Computed values

## a-InGaZnO<sub>4</sub> (low density, 4.75 g/cc), O atom (bonded to 2 Ga and 1 Zn; 3.37 Å from the defect) at an O vacancy holding one H (charge +1; as H on metal; the missing O was bonded to 2 In, 1 Ga and 1 Zn; nearest metals Ga at 2.0 Å, In at 2.0 Å, In at 2.5 Å, Zn at 2.8 Å and Zn at 3.5 Å)
HSE06 on r²SCAN geometries results
remark: such values missed their lab check; a learned potential made the glass; the sign means little, as η is near 1
oxygen-17 quadrupolar coupling C_Q: 5.09 MHz